Si-H cleavage by HF$_{2}$⁻(aq) in SiH(SiH$_{3}$)$_{2}$-H (cluster model for Si), microsolvated by 3 extra waters, 1 mol/L etchant, associative route
functional: PBE0-D3(BJ)/SMD//B3LYP-D4
remark: this method missed its lab check; the change with temperature is unreliable
log10 of the Eyring rate per bond in s⁻¹ (80 °C, 1 mol/L of etchant): 0.1

a-InGaZnO$_{4}$ obtained at a quenching rate of 3 K ps⁻¹, O atom (bonded to 1 In, 1 Ga and 1 Zn; 3.36 Å from the defect) at an O vacancy (charge 0; the missing O was bonded to 2 In and 1 Ga; nearest metals Ga at 1.5 Å, In at 1.8 Å, In at 2.4 Å, Zn at 3.2 Å and Zn at 3.2 Å)
functional: r2SCAN
remark: such values missed their lab check; a learned potential made the glass
quadrupole coupling C_Q of ¹⁷O: 5.15 MHz
field-gradient asymmetry η: 0.59

H-transfer step from adsorbed CH$_{3}$CH$_{2}$NHCH$_{3}$ to the Ir(111) surface, CH$_{3}$CH$_{2}$NHCH$_{3}$* → CH$_{3}$CHNHCH$_{3}$* + H*
functional: optB88-vdW//rev-vdW-DF2
remark: not checked against measurements
reaction energy (each species adsorbed separately): -0.29 eV

aqueous equilibrium [WO3(OH)]⁻ + H3PO4 + H2O ⇌ [WO2(HPO4)(OH)(H2O)2]⁻, ligand, in any protonation state: phosphate
functional: ωB97M-V/SMD//B3LYP-D4 with no outer waters
remark: not checked against measurements, and ωB97M-V/SMD's mean absolute error on binding constants is 8.1 log units
log10 of the equilibrium constant at 25 °C: 4.0
standard Gibbs energy of reaction at 25 °C: -23.1 kJ/mol

amorphous SiO2 with 4.1 OH per nm², carrying the product of Ru(chd)(CO)3 → Ru(chd)(CO)2* + CO, reaction Ru(chd)(CO)2* + H2 → Ru(chd)(CO)(H2)* + CO (with the co-reactant's H-H bond parted), simulation cell cross-section 1.45 nm²
functional: r²SCAN+rVV10
remark: not checked against measurements; a higher saddle may lie on the way; one patch of a glass that a learned potential made; the precursor's own reaction is doubtful; the slab has a lower form
activation barrier (from the adsorbed state): 1.35 eV
transition-state energy (relative to the separated reactants): 1.34 eV
largest barrier from a minimum on the path itself: 1.63 eV

zinc-blende AlAs in F-43m, Zn on Al's site, charge -1, no free-carrier scattering, 1e20 defects/cm³, 300 K, relaxation-time approximation
functional: PBEsol (partly with r²SCAN force constants) + T-matrix and Boltzmann transport
remark: the same calculation in r2SCAN missed its lab check on dopants that give free carriers; the defect's scattering is probably a little low
phonon frequency (below which 50% of the heat is carried): 1.6 THz
phonon mean free path (below which 50% of the heat is carried): 310 nm

gas-phase reaction Mo(N(CH3)2)4 → Mo(N(CH3)2)3 + N(CH3)2
functional: ωB97M(2)//PBE0-D3(BJ)
remark: not checked against measurements
reaction enthalpy at 298 K: 315.9 kJ/mol

NiSi (nickel silicide) in Pnma, unsupported Ø 0.43 nm nanowire with [010] axial orientation, made, 4 atoms per unit cell, composition Ni$_{2}$Si$_{2}$
functional: r2SCAN
remark: not checked against measurements
excess energy over the bulk crystal (0 K): 1.583 eV/atom
excess energy per nominal surface area (0 K): 2.27 J/m²